| formula | symmetry | functional | E_form [eV atom⁻¹] |
|---|---|---|---|
| V3TiLa2Na2O12 | R32 | r2SCAN | -3.00 |